First-principles data

* TiCuGa (space group P-62m): HSE06 atomic volume 15 Å³ per atom
* Mn2GeS4 (space group Fd-3m): v2-sregTM density of electronic states g(E) within roughly 0.4 eV on either side of the Fermi level 0.349 states/eV per atom, spin polarization near the Fermi level 56.40 %, largest local spin magnetic moment μ_spin 4.211 μ_B [expt.: Mn2GeS4 (orthorhombic, Pnma): ordered moment 4.7 μB (for Mn, 4.2 K)]
* ZrSe₂I₂, two-dimensional structure: r2SCAN ionization energy 6.1 eV
* Mg₄Ac₄Ge₄I₃Br (space group Pm): PET-OMat-S (machine-learned potential) (remark: doubtful: it includes the strain energy of another functional's geometry) formation energy referenced to the R-3m phases of MgAcGeBr and MgAcGeI -0.191 meV atom⁻¹
* (100) Sr₂IrNiO₆ surface (space group I4/m), 5.5 Å film: r2SCAN+rVV10 largest local spin magnetic moment μ_spin 1.129 μ_B
* B20 RuSi, Nb on the Ru site, 1 in 16: PET-OMat-S (machine-learned potential) substitution energy E_sub 0.8 eV
* Pt₆AgSn (space group P4/mmm), Li on the Ag site, 1 in 4: r2SCAN substitution energy E_sub -1.7 eV
* Na₃LiPtO₄ (space group Cm): r2SCAN atomic volume 13 Å³ per atom
* In₈Te₂Se₃S₃, As on the Se site (site 3 of 3) in a sheet, 1 in 6: r2SCAN+rVV10 (remark: doubtful) E_vac − EF 5.7 eV
* LaPd₂Al₃ (space group P6/mmm), Ni on the Pd site, 1 in 12: PBEsol density of electronic states g(E) within roughly 0.4 eV on either side of the Fermi level 0.501 states/eV per atom
* BaCd (space group Pmma): HSE06 calculated bandgap 0.0 eV
* (010) Co₂V₂O₇ surface (space group C2/m), 8.5 Å film: PBEsol+DMFT calculated bandgap 2.2 eV
* Co2AlSi (space group Fm-3m), (110) surface, 3.9 Å film: r2SCAN total magnetic moment per atom 0.5 μ_B/atom
* Rh7Al3 (space group C2/m): PBEsol E_form -0.6 eV/atom
* (100) Ag₂Al surface (space group C2/c), 7.1 Å film: BEEF-vdW (remark: doubtful: it includes the strain energy of another functional's geometry) surface energy per unit area 1.0 J/m^2
* Ir4Cu3O12 (space group Im-3): optB88-vdW density of electronic states g(E) within roughly 0.4 eV on either side of the Fermi level 0.784 states/eV per atom
* HfTaSe₂Te₂ (space group Cm): r2SCAN+rVV10 density of electronic states g(E) within roughly 0.4 eV on either side of the Fermi level 0.433 states/eV per atom
* MgZn₂SSe₂ (space group Cm): r2SCAN Voigt–Reuss–Hill shear modulus 25.96 GPa, E_VRH 68.47 GPa, Poisson's ratio (Hill) 0.319, longitudinal sound velocity vl (polycrystalline) 4.818 km/s, shear sound speed (polycrystalline) 2.486 km/s, elastic-constant Debye temperature TD 292.5 K
* Ta₃WRu₂ (space group P4/mmm), neutral Ta vacancy (8-fold site), 24-atom cell: r2SCAN density of electronic states g(E) within roughly 0.4 eV on either side of the Fermi level 0.420 states/eV per atom
* (100) SrAu₂ZnSn surface (space group I-4m2), 8.8 Å film: HISS E_vac − EF 3.9 eV
* (11-20) Zr₂Ni₃Sn₂ surface (space group R3m), 4.3 Å film: HISS calculated bandgap 0.0 eV
* TiCrCo₂ (space group P4/mmm), neutral Co antisite on the Ti site, 32-atom cell: r2SCAN (remark: doubtful) density of electronic states g(E) within roughly 0.4 eV on either side of the Fermi level 0.462 states/eV per atom, spin polarization near the Fermi level 51.00 %, total spin magnetic moment of the cell 37.3 μ_B, largest local spin magnetic moment μ_spin 2.496 μ_B
* (010) FeAl surface (space group Imma), 8.0 Å film: r2SCAN nearest-neighbor distance averaged over all atoms 2.476 Å, z_max − z_min of the slab's atomic positions 6.068 Å, smallest interatomic separation 2.401 Å
* TaPtSe₂Te₂ (space group P-3m1), neutral Se antisite on the Pt site, 24-atom cell: optB88-vdW density of electronic states g(E) within roughly 0.4 eV on either side of the Fermi level 0.390 states/eV per atom
* CaHf₂Ni₉ (space group R-3m), neutral Hf antisite on the Ni site (site 2 of 3), 36-atom cell, from the pure elements: r2SCAN E_f -0.6 eV
* TaAlB (space group Cmcm): HISS calculated bandgap 0.0 eV
* NaBa₄B₃N₆ (space group Im-3m), neutral N self-interstitial, 28-atom cell: PBEsol calculated maximum gap around the Fermi energy 1.221 eV, calculated gap between the highest occupied and lowest unoccupied levels 0.547 eV
* (100) SrPt₂ZnGe surface (space group I-4m2), 6.5 Å film: HSE06 (remark: doubtful) density of electronic states g(E) within roughly 0.2 eV on either side of the Fermi level 0.356 states/eV per atom
* Cd₂SnPbP₃Sb (space group P1): r2SCAN50 calculated bandgap 2.0 eV
* (11-20) Y₃PdAg₂ surface (space group P-3m1), 10.0 Å film: rMS-RPBEl (remark: doubtful: it includes the strain energy of another functional's geometry) surface energy per unit area 1.0 J/m^2
* W₈Mo (space group I4/mmm): PBEsol density of electronic states g(E) within roughly 0.4 eV on either side of the Fermi level 0.526 states/eV per atom
* MnNi3 (space group P63/mmc), (0001) surface, 6.1 Å film: HISS (remark: doubtful) density of electronic states g(E) within roughly 0.2 eV on either side of the Fermi level 0.169 states/eV per atom, spin polarization near the Fermi level 10.20 %